According to r2SCAN+rVV10, Mg3ZnCl8 (R-3m) has an E(VB) − E(VB−1) of 0.00 eV. According to r2SCAN+rVV10, RbGaBiH (#156) has an effective hole mass parallel to the ab plane of 0.24 m0 and a hole effective mass along [001] of 6.8 m0. At the r²SCAN level, Ca$_3$LaGa$_4$ (#123) shows an imaginary part of the interband dielectric function at 3 eV of 8.7 and an imaginary part of the interband dielectric function at 5 eV of 4.2. According to r²SCAN, Zr$_5$ZnBi$_3$ (#193) has an average Zr Bader charge of 1.08 e, an average Zn Bader charge of -1.14 e and an average Bi Bader charge of -1.42 e. According to r²SCAN, HfZr$_2$Pd$_9$ (#123) has an unscreened free-carrier plasma energy ħω_p of 2.35 eV, a lowest principal unscreened plasma frequency of 2.03 eV, a lowest-energy plasmon of 9.54 eV, a solar absorptivity of the opaque material of 44 %, a daylight transmission at 10 nm thickness of 8 % and a spectral width of the indefinite-permittivity range of 0.00 eV. According to r²SCAN, Au2PdSn (I-4m2) has a N(E$_F$) of 0.40 per eV per atom. According to r²SCAN, UAu2Sn (I4/mmm) has a 6d-projected local density of states at the Fermi level per eV per uranium atom of 0.38, a 5f-projected local density of states at the Fermi level per eV per uranium atom of 0.64, a 5d-projected local density of states at the Fermi level per eV per gold atom of 0.059, a 5s-projected local density of states at the Fermi level per eV per tin atom of 0.061 and a 5p-projected local density of states at the Fermi level per eV per tin atom of 0.26. At the r²SCAN level, Y3Ni2Ru (P4/mmm) shows a 4d-projected local density of states at the Fermi level per eV per yttrium atom of 0.41, a 3d-projected local density of states at the Fermi level per eV per nickel atom of 0.44 and a 4d-projected local density of states at the Fermi level per eV per ruthenium atom of 0.35. According to r2SCAN+SOC, Rb$_2$RhAgH$_6$ (#164) has a SOC-induced valence-band spin splitting of 0.00 meV, an α (VB spin splitting) of 0.00 eV Å, a spin splitting Δ$_{CB}$ of 0.00 meV and a spin-splitting parameter α of the conduction band of 0.00 eV Å. At the r2SCAN+rVV10 level, La6RuBi2 (P-62m) shows a logarithmic derivative of the magnetic moment with respect to volume of 1.37 and a bulk modulus of elasticity of 48.7 GPa. According to r²SCAN, MgRhAs (#189) has a principal EFG component V$_{zz}$ at the Mg site of 0.32 ×10²¹ V/m², a Mg quadrupolar asymmetry parameter η$_Q$ of 0.15, a magnitude of e²qQ/h at the Mg site of 1.55 MHz, a frequency of the uppermost Mg NQR line of 0.463 MHz, a principal EFG component V$_{zz}$ at the Rh site of -2.38 ×10²¹ V/m² and a Rh quadrupolar asymmetry parameter η$_Q$ of 0.46. According to r²SCAN, SrCaZnGa (#38) has an unscreened free-carrier plasma energy ħω_p of 3.42 eV, a lowest principal unscreened plasma frequency of 2.16 eV, a lowest-energy plasmon of 10.63 eV, a Q$_{LSP}$ (−ε′/ε″) at 633 nm of 0.79, a solar absorptivity of the opaque material of 39 % and a daylight transmission at 10 nm thickness of 44 %. According to r²SCAN, NbRhCu (I4mm) has a principal EFG component V$_{zz}$ at the Nb site of -0.90 ×10²¹ V/m², a Nb quadrupolar asymmetry parameter η$_Q$ of 0.00, a magnitude of e²qQ/h at the Nb site of 6.96 MHz, a frequency of the uppermost Nb NQR line of 1.16 MHz, a principal EFG component V$_{zz}$ at the Rh site of -6.40 ×10²¹ V/m² and a Rh quadrupolar asymmetry parameter η$_Q$ of 0.00. According to r2SCAN+rVV10, CsGdMgS$_3$ (#63) has a largest spin magnetic moment in an atom-centered sphere of 6.97 Bohr magnetons and an energy of the most stable non-altermagnetic spin configuration with respect to the most stable altermagnetic one of -1.8 meV per magnetic atom. According to r²SCAN, K$_2$SrCeF$_8$ (#119) has an enthalpy of formation of -3.79 eV/atom. At the r²SCAN level, Ti$_2$PdGe$_2$ (#12) shows an imaginary part of the interband dielectric function at 3 eV of 13 and an imaginary part of the interband dielectric function at 5 eV of 11. At the r2SCAN+U level, Mn$_3$Ti$_3$Sn$_2$O$_{16}$ (#8) shows a calculated E$_g$ (direct) of 2.27 eV and a calculated E$_{gap}$ with SO coupling of 2.15 eV. According to r2SCAN+U, Ba$_4$FeRuO$_8$ (#65) has a splitting between the top valence band and the next same-spin band of 0.00 eV. According to HSE06, Tl$_2$CrV$_2$Se$_6$ (#12) has a calculated band gap of 0.00 eV. According to r²SCAN, Ce(AsO$_4$)F (#62) has a density-of-states mass of conduction electrons of 36 m0, an effective DOS N$_c$ (T = 300 K) of 5.4e+21 cm^-3, a gap to the next-higher conduction band of 0.00 eV, an effective mass of a hole (m*$_h$) of 3.3 m0, a density-of-states mass m$_d$* for holes of 3.1 m0 and a N$_v$ at 300 K of 1.4e+20 cm^-3. At the r2SCAN+rVV10 level, BaLaPt$_2$Sb$_2$ (#164) shows a 5d-projected local density of states at the Fermi level per eV per barium atom of 0.11, a 5d-projected local density of states at the Fermi level per eV per lanthanum atom of 0.24, a 4f-projected local density of states at the Fermi level per eV per lanthanum atom of 0.048, a 5d-projected local density of states at the Fermi level per eV per platinum atom of 0.20, a 5s-projected local density of states at the Fermi level per eV per antimony atom of 0.014 and a 5p-projected local density of states at the Fermi level per eV per antimony atom of 0.30. According to HSE06, LaScSe$_2$ (#166) has a calculated band gap of 0.00 eV. According to r²SCAN, ZrCoGe$_2$ (#129) has an average atomic basin volume of zirconium from Bader analysis of 14.0 Å³, an average atomic basin volume of cobalt from Bader analysis of 12.4 Å³ and an average atomic basin volume of germanium from Bader analysis of 19.1 Å³. According to r²SCAN, ScMg2Au8 (C2/m) has a 3d-projected local density of states at the Fermi level per eV per scandium atom of 0.58 and a 5d-projected local density of states at the Fermi level per eV per gold atom of 0.061.